First-principles data

| crystal | symmetry | case | theory | resistivity at 300 K [μΩ cm] | experiment |
|---|---|---|---|---|---|
| TiTaNbC₃ | P4mm | - | PBEsol | 19 | - |
| ZrHf₃CN₃ | Amm2 | - | PBEsol | 13 | - |
| Pt3Cd | Pm-3m | on the lattice of Pt3In | r2SCAN | 13 | - |
| Mo2Ru4CuAl | R-3m | - | PBEsol | 38 | - |
| RuCoAl2 | Fm-3m | - | PBEsol | 6 | - |
| Hf₂VPt | P4/mmm | - | PBEsol | 27 | - |
| ZrTaWMo | Pm | - | PBEsol | 18 | - |
| Hf₂Zr₂CN₃ | Pmm2 | on the lattice of Hf2Ti2CN3 | PBEsol | 9 | - |
| Ti₃WZn₂ | P4/mmm | - | PBEsol | 36 | - |
| rhodium (Rh) | P6₃/mmc | +2% biaxial strain in the (0001) plane | r2SCAN | 10 | unstrained Rh (Fm-3m): resistivity = 4.33 μΩ cm (polycrystal, 273 K, wrought metal) |
| ZrCo₂Si₂ | I4/mmm | - | PBEsol | 12 | - |
| HfTiBS | R3m | - | r2SCAN | 35 | - |
| MoW₂ | Cmme | - | r2SCAN | 6 | - |
| rock-salt TiN | Fm-3m | +3.6% shear strain between [001] and [110] | PBEsol | 14 | unstrained TiN (Fm-3m): resistivity = 25 μΩ cm (bulk) |
| MgZnAl | Cmcm | - | r2SCAN | 9 | - |
| TiMo3 | Cmcm | on the lattice of TiV3 | PBEsol | 6 | - |
| Sc₂TiN₃ | P3̄m1 | on the lattice of Sc2HfN3 | r2SCAN | 46 | - |
| WSi | P2₁3 | - | PBEsol | 70 | - |
| CaNi2SiAs | I4mm | - | r2SCAN | 28 | - |
| Hf₂AgCu | P4/mmm | - | PBEsol | 35 | - |
| Sc₂TeS | P6₃/mmc | -3.6% biaxial strain in the (0001) plane, other dimensions held | r2SCAN | 23 | - |
| LaPtAl₃ | I4mm | - | r2SCAN | 26 | - |
| Zr₂WV₃ | R3̄m | - | PBEsol | 56 | - |
| Ta4GaAlC2 | P-6m2 | - | r2SCAN | 16 | - |